First-principles data

formula & symmetry & system & theory & remark & result \\
\hline
aqueous-phase reaction of HF, aided by H3O⁺, with the silicon nitride model compound SiF3-NHSiH3 to break the Si–N bond & - & associative route in 1 M pre-associated etchant with 3 extra explicit solvent waters, an alternative to the lowest-lying route located & ωB97M-V/SMD//B3LYP-D4 & this method missed its lab check; rough, as a constrained structure stands in for a saddle; the vibrations don't confirm a saddle; a structure keeps a stray imaginary mode; ωB97M-V's Si-N barriers are far below those from measured etch rates & ΔG‡ at 25 °C (maximum rise in G from the reactants or any prior minimum) 59.3 kJ/mol \\
Si substituting for Mo at the Σ9 (114)[1-10] symmetric tilt grain boundary in bcc Mo & - & boundary decorated with one Si atom per 0.21 nm², elongated along its normal at 0 K with the cross-section held fixed, bicrystal cell of 36 sites, smallest width 4.5 Å, interboundary distance 14 Å, strain computed from the undecorated bicrystal's length & r2SCAN meta-GGA & not fully relaxed & max. cavity radius r_max (to nearest nucleus, ε = 12%) 2.5 Å; largest lateral slip between neighbouring atoms (at 12% strain) 0.2 Å \\
sandwich of non-crystalline HfO2 between TiN(001) slabs (oxygen content raised by 5.2 atoms per nm²) & - & O atom (bonded to 2 Hf at 2.05 to 2.07 Å and 1 Ti at 2.13 Å; 2.4 Å from the defect's centre; 2.1 Å into the amorphous HfO2 from the electrode's outer plane) at interstitial O (1.5 Å into the amorphous HfO2 from the electrode's outer plane) in a stack & LAK ΔSCF on r²SCAN geometries & atoms' shifts narrowly missed their lab check; one small model of the interface; the stack has a lower, rebuilt form; includes a wider rearrangement of the stack; atoms move off their sites; the shift's zero is unsure by a few tenths of an eV & O 1s core-level shift relative to the mean binding energy 3 to 5.5 Å from the metal in defect-free amorphous HfO2 -0.49 eV \\
V_O near the a-Al2O3/β-Ga2O3(-201) interface & - & 0.7 Å from interface 2 in a-Al2O3, coordinated by 2 Al and 2 Ga & HSE06 hybrid DFT & one site in one model; a lower structure may be missing; this method missed its lab check & effective electron correlation energy, U_eff, of the defect in charge state +1 -0.16 eV \\
β-Si3N4(0001) functionalized with NH2 at 6.0/nm² and NH at 6.0/nm² & - & band of the antisymmetric Si-N stretch of N bonded to Hf and two Si (one mode per cell) at the reacting site before the step N-HfCl3* + NH3 → N-HfCl2(NH2)* + HCl (earlier: HfCl4 binds at N-H and loses Cl as HCl), cell covering 1.5 square nanometres & r²SCAN+rVV10 & - & average length of the stretching bonds 1.704 Å; longitudinal Cartesian force constant between the bonded atoms 19.1 eV/Å²; band composition (share of the assigned motion) 66 % \\
Cu & Fm-3m & Cu-site Ca at the (111) ESF & PBEsol on r²SCAN geometries & not checked against measurements & ΔE_seg (site adjacent to the fault plane, nearest position, negative = segregation favored) -0.060 eV \\
gaseous Si2F6 & - & name: hexafluorodisilane & PBE0-D3(BJ)//ωB97X-D3(BJ) & this method's mean absolute error is over its lab check's limit & AEA 0.71 eV \\
Si0.5Ge0.5(100) 2×1 with a single H bonded to each dimer atom & - & etch step (*Ge)2(*SiH)GeH + HF(g) → (*Ge)(*SiH)GeHF + *GeH (HF breaking the Ge-Ge back bond), simulation cell with a 1.22 nm² cross-section parallel to the surface & transition-state theory on HSE06-D3(BJ)//r²SCAN+rVV10 & r2SCAN+rVV10 missed its lab check on barriers; one random arrangement of the alloy & log10 of the rate per empty site in s⁻¹ for gas-phase reactant at 1 Torr crossing the barrier at 25 °C -23.9; log10 of the rate per empty site in s⁻¹ for gas-phase reactant at 1 Torr crossing the barrier at 250 °C -12.3; log10 of the rate per empty site in s⁻¹ for gas-phase reactant at 1 Torr crossing the barrier at 600 °C -6.0; log10 of the unimolecular rate constant in s⁻¹ at 25 °C, adsorbed state to transition state -17.6; log10 of the unimolecular rate constant in s⁻¹ at 250 °C, adsorbed state to transition state -5.0 \\
missing O atom with H added, near the boundary of amorphous HfO2 on amorphous Al2O3 & - & in the amorphous Al2O3, 0.1 Å away from interface 1 & HISS & one site in one model; shallow levels aren't counted; the passivant doesn't stay bonded at the defect; its depth differs with its charge & lowest-formation-energy charge state with the Fermi level at the valence band edge of amorphous HfO2 3 e; stable charge q with the Fermi energy at the amorphous HfO2 conduction-band edge -1 e \\
rutile F2Mg & P4_2/mnm & Y_Mg defect & HSE06 hybrid DFT & a further charge may be stable; this method missed its lab check & most positive stable charge state 1 e; lowest stable charge state 0.00 e \\
a-HfO2 with a surface OH coverage of 6.7 per nm² & - & reaction O-H* + Hf(MeCp)2Me2 → O-Hf(MeCp)2Me* + CH4 (Hf(MeCp)2Me2 = dimethylbis(methylcyclopentadienyl)hafnium), cell footprint 1.19 nm² & optB88-vdW//r²SCAN+rVV10 & r2SCAN+rVV10 missed its lab check on barriers; a higher saddle may lie on the way; an approximate top, which may be no true saddle; crowded by its periodic images; one patch of a glass that a learned potential made & energy barrier with respect to the adsorbed state 0.94 eV \\
Ge & Fd-3m & Pd in an interstitial site at the coherent twin boundary with (111) twin plane, net charge 0 e & PBEsol on rescaled r²SCAN geometries (VASP) & not checked against measurements; the reference site may not be converged & ΔE_seg, most favourable site in the fault, negative values favouring segregation -0.074 eV \\
isolated neutral Pb–Bi atom pair & - & energies in the center-of-mass system, collision at zero impact parameter, lowest state found & scalar-relativistic ωB97M-V & not checked against measurements & distance of closest approach at 300 eV 1.094 Å; distance of closest approach at 1000 eV 0.830 Å; distance of closest approach at 3000 eV 0.617 Å \\
interstitial H near the GeO2/Ge(001) interface & - & 4.2 Å into the Ge from interface 1, bonded to 2 Ge at charge +1, bonded to 1 Ge at charge -1 & r2SCAN meta-GGA & one site in one model; a metastable level in HSE06; the same calculation in HSE06 missed its lab check & E(+1/0) − EV, with EV of Ge 0.15 eV \\
2×1-reconstructed Si(100) slab with both atoms of every dimer singly H-terminated & - & N atom (in C6H18N3Ti; bonded to 2 C and Ti; one of 3 alike) of the adsorbed product of the step Si-H* + Ti(NMe2)4 → Si-Ti(NMe2)3* + HNMe2, coverage = 0.85/nm2 & HSE06 ΔSCF on r²SCAN+rVV10 geometries & not checked against measurements; the product may have lower forms & N 1s core-electron binding energy shift ΔCEBE relative to N with 2 C and Ti as bonded neighbours in Ti(NMe2)4 vapour 0.07 eV \\
Cr/1H-MoSe2 monolayer with one upper-face Se monovacancy (one Cr atom, no substrate) & - & adsorbed state for incidence from below & r²SCAN+rVV10 & - & Bader charge on the Cr atom 0.82 e; atomic moment of chromium by Hirshfeld analysis 4.43 Bohr magnetons; net spin moment 6 Bohr magnetons; nearest-neighbor Cr–Se distance 2.49 Å; nearest-neighbor Cr–Mo distance 3.10 Å \\
m-O2Zr & - & (Al_Zr–H_i) defect complex, charge 0, C1 symmetry, atom: the defect's H, with 1 O as neighbours & r2SCAN meta-GGA & - & on-site IFC along the stiffest principal axis (rest of the lattice fixed) 46.5 eV/Å²; self-force constant along the middle principal axis with the rest of the lattice frozen 3.26 eV/Å²; self-force constant along the softest principal axis with the rest of the lattice frozen 0.98 eV/Å²; EZP(H) − EZP(D) in the harmonic approximation 88 meV \\
Cp adsorbed on Ru(0001) & - & - & RPBE//rev-vdW-DF2 & the same calculation in rev-vdW-DF2 missed its lab check & formation energy (reference species: CH4(g), H2(g)) 5.51 eV \\
amorphous InGaZnO4 surface at a coverage of 6.9 OH per nm² & - & C atom (bonded to H, N and C; one of 2 alike) of intact adsorbed pyridine, coverage = 0.86/nm2 & r²SCAN ΔSCF on r²SCAN+rVV10 geometries & not checked against measurements; one small patch, and a learned potential made the glass; the surface is metastable, as it has a lower form; a bond of the surface opens & core-level C 1s binding-energy shift (relative to C bonded to H, N and C in gaseous pyridine) -0.36 eV; initial-state part of the C 1s shift (relative to C bonded to H, N and C in gaseous pyridine) 0.83 eV; final-state (screening) part of the C 1s shift (relative to C bonded to H, N and C in gaseous pyridine) -1.19 eV \\
loss of H⁺ from C2H2O4 to give C2HO4⁻ in water & - & ligand, in any protonation state: oxalate & ωB97M-V/SMD//B3LYP-D4 with no outer waters and a literature proton hydration energy & this method missed its lab check; the method's mean absolute error on like measurements is 3.0 log units & −log₁₀ Ka (T = 25 °C) -2.0; standard-state reaction Gibbs free energy (25 °C) -11.4 kJ/mol \\
electron-attachment-induced fragmentation of vapor-phase CClI2 into CI2⁻ and neutral Cl & - & - & PBE0-D3(BJ)//ωB97X-D3(BJ) & not checked against measurements & thermochemical threshold Eth(0 K) 0.99 eV \\
near-interface Hf_Ga in an a-HfO2/a-InGa3Zn2O8 stack & - & in the amorphous InGa3Zn2O8, 2.8 Å away from interface 1 & HISS & one site in one model; shallow levels aren't counted; includes a wider rearrangement of the stack & charge state stable throughout the band gap of amorphous InGa3Zn2O8 1 e \\
Co(0001) (clean surface) & - & reaction CoCp2 → C10H9Co* + H* (by C-H scission; CoCp2 = bis(cyclopentadienyl)cobalt) at a full inhibitor layer of acetylacetone (enol) (bound by Hacac → C5H7O2* + ½ H2; 2.7 per nm²), less one molecule per cell,, cell footprint 1.47 nm² & optB88-vdW//r²SCAN+rVV10 & not checked against measurements; its electronic state is in doubt & ETS relative to the separated reactants -0.69 eV; energy barrier with respect to the adsorbed state 0.58 eV; change in transition-state energy due to the inhibitor (inhibited − uninhibited, most favorable site on each) 0.33 eV; final-state energy with products adsorbed, relative to reactants at infinite separation -1.33 eV \\
attack of H3PO4(aq) that breaks the Si–N bond of Si(NH2)3-NHSiF3 (a cluster representing silicon nitride) & - & microsolvated by 3 extra waters, 1 mol/L etchant, associative route & LC-ωPBE-D3(BJ)/SMD//B3LYP-D4 & this method missed its lab check; probably overstates the barrier, as another protonated group would leave first; ωB97M-V's Si-N barriers are far below those from measured etch rates & ΔG‡ at 25 °C (maximum rise in G from the reactants or any prior on- or off-path minimum) 130.5 kJ/mol; log10 of the per-bond transition state theory rate in s⁻¹ at 25 °C in 1 M etchant -10.1 \\
gaseous SnMeBr⁻ & - & doublet, anion of: bromo(methyl)tin & ωB97X-D3(BJ) & - & Sn–C distance 2.220 Å; Sn–Br distance 2.666 Å; angle between the Sn–Br and Sn–C bonds 92 degrees \\
vapor-phase elimination of atomic Br from CHClBr2 to give CHClBr & - & - & CCSD(T)//ωB97X-D3(BJ) & not checked against measurements & D_0 2.51 eV \\
tetragonal (P42/nmc) ZrO2 with Al on 6.25% of the cation sites, compensating vacancies on 1.56% of the O sites and uncompensated vacancies on 3.12% of the O sites & - & stress-free, one quasi-random Zr30Al2O61 cell & GGA-PBEsol & the same calculation in r2SCAN+rVV10 missed its lab check & ΔE vs. Pca2_1 11.6 meV per formula unit \\
Cu single atom on free-standing 1L 1H-MoS2 with an opposite-face S divacancy at minimum separation, at 2% biaxial tensile strain & - & - & r²SCAN+rVV10 & not checked against measurements & Eb for penetration through the sheet, from the landing site 1.87 eV \\
a-SiC:H with 42 at.% H (modeled as Si40C44H60) & - & one triplet O2 molecule, single-cell bottleneck, center-to-nearest-atom distance 1.46 Å in the pristine glass, closest approach 2.11 Å between O and H & r²SCAN+rVV10 & not checked against measurements; the glass is a bond-switching model; the search can miss sites where the gas takes an electron or reacts; the gas is partly an ion, which semilocal DFT favours; another electronic state may be lower & permeation activation energy EP (maximum along the most favorable pathway through the glass, measured from the free gas) 1.53 eV; activation energy for diffusion, from the most stable site to the top of the easiest path through the glass 1.43 eV; ZPE correction to the activation energy of permeation 0.04 eV \\
tetragonal (P42/nmc) HfO2 with Si on 6.25% of the cation sites & - & stress-free, one quasi-random Hf30Si2O64 cell & r²SCAN+rVV10 & not checked against measurements; the tetragonal cell is distorted, and is tetragonal only on average & smallest pseudocubic lattice constant 5.026 Å; intermediate axis length of the pseudocubic unit cell 5.042 Å; long-axis lattice parameter of the pseudocubic cell 5.188 Å \\
polar orthorhombic (Pca21) Hf0.5Zr0.5O2 with Sr on 3.12% of the cation sites and compensating vacancies on 1.56% of the O sites & - & (111) film at +1% biaxial strain, one quasi-random Zr16Hf15SrO63 cell & DFT-LDA & not checked against measurements & ⟨ε^S⟩, static relative permittivity 23.9; through-thickness static dielectric constant at fixed strain 23.5; ⟨ε∞⟩ 5.27; low-frequency dielectric constant along [100], the long axis, at constant strain 20.9; low-frequency dielectric constant along [010], clamped cell 25.6; εcc(0) at fixed strain, c being the polar axis 25.2 \\
amorphous InZnO_x (In/Zn = 1/1) & - & O atom (of a hydroxyl; neighbours Zn at 2.02 Å (which has 4 O), In at 2.19 Å (6 O); H at 0.993 Å; 0.99 Å from the defect) at interstitial H (charge -1; as a hydroxyl; nearest metals Zn at 2.5 Å, Zn at 2.5 Å, Zn at 2.6 Å, In at 2.6 Å and In at 2.6 Å) & r2SCAN meta-GGA & such values missed their lab check; a learned potential made the glass; metals trap two of the electrons, and in HSE06 such forms are almost never as stable as charge +1 & ¹⁷O NMR quadrupolar coupling parameter C_Q -5.62 MHz; electric-field-gradient (EFG) asymmetry η 0.53 \\